Calculated properties

Crystal  Symmetry  System  Method  Result
baddeleyite titanium dioxide  -  +3% shear strain between [001] and [010]  PBE  energy relative to the unstrained cell 1.246 meV/atom; shear stress 1.317 GPa
SnGe2N4  Pm  -0.75% uniaxial strain along [100]  PBE  energy relative to the unstrained cell 0.363 meV/atom; uniaxial stress, positive in tension -0.968 GPa
ScAlN2  R-3m  +2% biaxial strain in the (11-20) plane, other dimensions held  PET-OMat-S (machine-learned potential)  energy relative to the unstrained cell 12.86 meV/atom; mean in-plane stress, positive in tension 9.946 GPa
intermetallic MnCu5  P2/m  +1.5% uniaxial strain along [001]  MACE-MPA-0 (machine-learned potential)  energy relative to the unstrained cell 1.682 meV/atom; uniaxial stress, positive in tension 2.885 GPa
hafnium zirconium selenide (HfZrSe4)  Pc  -1% biaxial strain in the (010) plane  PET-OMat-S (machine-learned potential)  energy relative to the unstrained cell 1.921 meV/atom; mean in-plane stress, positive in tension -1.325 GPa
A15 V3Ge  Pm-3n  +3% uniaxial strain along [111]  PET-OMAD-S (machine-learned potential)  energy relative to the unstrained cell 6.182 meV/atom; uniaxial stress, positive in tension 5.154 GPa
Si2C3  I-4m2  +1.2% uniaxial strain along [001]  Tersoff (force field)  energy relative to the unstrained cell 1.879 meV/atom; uniaxial stress, positive in tension 5.282 GPa
Ga2TeSe  R3m  -3.6% biaxial strain in the (0001) plane  r2SCAN+D3(BJ)  energy relative to the unstrained cell 26.04 meV/atom; mean in-plane stress, positive in tension -4.443 GPa
gamma-triphosphorus pentanitride  -  +2.4% biaxial strain in the (001) plane, other dimensions held  PET-OMat-S (machine-learned potential)  energy relative to the unstrained cell 18.61 meV/atom; mean in-plane stress, positive in tension 12.04 GPa
Ag5CuSn2  Pmm2  +2.4% uniaxial strain along [100], other dimensions held  PET-MAD-S 1.6 (machine-learned potential)  energy relative to the unstrained cell 3.561 meV/atom; uniaxial stress, positive in tension 2.540 GPa
intermetallic In7Ga  Cmmm  +1.5% uniaxial strain along [100]  PET-OMat-S (machine-learned potential)  energy relative to the unstrained cell -0.204 meV/atom; uniaxial stress, positive in tension -0.093 GPa
quartz (silica)  P3_221  -1% uniaxial strain along [0001]  MACE-MPA-0 (machine-learned potential)  energy relative to the unstrained cell 0.374 meV/atom; uniaxial stress, positive in tension -0.891 GPa
Ga4Al2P5Sb  Cm  -0.8% biaxial strain in the (010) plane  MACE-MPA-0 (machine-learned potential)  energy relative to the unstrained cell 1.369 meV/atom; mean in-plane stress, positive in tension -1.239 GPa
niobium tungsten molybdenum carbide (NbW2Mo3C6)  P3m1  +1.5% uniaxial strain along [11-20]  MACE-MPA-0 (machine-learned potential)  energy relative to the unstrained cell 3.337 meV/atom; uniaxial stress, positive in tension 6.756 GPa
Ba2SrTi3O9  Cmmm  -1.6% uniaxial strain along [100]  SevenNet-l3i5 (machine-learned potential)  energy relative to the unstrained cell 2.654 meV/atom; uniaxial stress, positive in tension -4.162 GPa
zinc-blende boron nitride  -  +3% uniaxial strain along [111]  GFN1-xTB (tight binding)  energy relative to the unstrained cell 14.82 meV/atom; uniaxial stress, positive in tension 26.21 GPa
MgZnO2  P3m1  -3% uniaxial strain along [0001]  rigid-ion Morse (force field)  energy relative to the unstrained cell 1.821 meV/atom; uniaxial stress, positive in tension -1.359 GPa
cadmium mercury zinc telluride (CdHg2ZnTe4)  Pmm2  -2.4% uniaxial strain along [001]  PBE  energy relative to the unstrained cell 1.519 meV/atom; uniaxial stress, positive in tension -0.542 GPa
PZT 50/50  I4mm  +1% biaxial strain in the (100) plane  PET-OMAD-S (machine-learned potential)  energy relative to the unstrained cell 1.644 meV/atom; mean in-plane stress, positive in tension 1.915 GPa
magnesium antimonate  P4_2/mnm  +3% biaxial strain in the (001) plane, other dimensions held  PBE  energy relative to the unstrained cell 19.95 meV/atom; mean in-plane stress, positive in tension 8.794 GPa
Ga2SbAs  Pmm2  +1% biaxial strain in the (001) plane  PBE  energy relative to the unstrained cell 1.331 meV/atom; mean in-plane stress, positive in tension 0.865 GPa
In3As2Sb  P3m1  +1.2% shear strain between [1-100] and [0001]  PET-OMat-S (machine-learned potential)  energy relative to the unstrained cell 0.279 meV/atom; shear stress 0.225 GPa
4H-SiC  P63mc  -1% uniaxial strain along [11-20]  MACE-MPA-0 (machine-learned potential)  energy relative to the unstrained cell 1.361 meV/atom; uniaxial stress, positive in tension -4.124 GPa
ScAlIn2O6  R3  +2.4% biaxial strain in the (10-10) plane  PBEsol  energy relative to the unstrained cell 10.99 meV/atom; mean in-plane stress, positive in tension 6.704 GPa